Calculated properties

| Formula | Space group | System | Method | Near-Fermi-level density of states (DOS, window half-width ≈ 0.2 eV) [states/eV per atom] |
|---|---|---|---|---|
| trigonal Hf2ZrC2N | P3m1, #156 | - | DFT-HSE06 | 0.136 |
| hexagonal Zr4SiC2P | P-6m2, #187 | (11-20) surface, 5.0 Å thick film | DFT-HSE06 | 0.257 |